Computed values

With rev-vdW-DF2, we obtain for the sublimation Cu2(C10H21N2)2(s) → Cu2(C10H21N2)2(g) (C10H21N2 has SMILES CCC(C)N=C(C)[N-]C(C)CC) (molecular crystal, C2/c, Z = 2 (primitive cell), ordered model of the disordered structure) (remark: this method missed its lab check on differences between like compounds; the crystal's structure is less sure, from a coarse mesh) a change in zero-point vibrational energy (ZPVE) upon sublimation of -0.3 kJ/mol.